At the transition-state theory on HSE06-D3(BJ)//r2SCAN+rVV10 with a CCSD(T) cluster correction level, the reaction O-H* + O-InEt2* → (O)2InEt* + C2H6 (later ligand exchange; following O-H* + InEt3 → O-InEt2* + C2H6; the grafted In is bonded to one O and one OH of the surface) on OH-terminated amorphous SiO2 (4.1 OH nm⁻²) (1.45 nm² supercell) (remark: r2SCAN+rVV10 missed its lab check on barriers; one patch of a glass that a learned potential made) shows a base-10 logarithm of the rate constant in s⁻¹ for crossing the activation barrier at 100 °C of -4.5, a base-10 logarithm of the rate constant in s⁻¹ for crossing the activation barrier at 200 °C of -0.7, a base-10 logarithm of the rate constant in s⁻¹ for crossing the activation barrier at 300 °C of 1.7 and a base-10 logarithm of the rate constant in s⁻¹ for crossing the activation barrier at 400 °C of 3.4.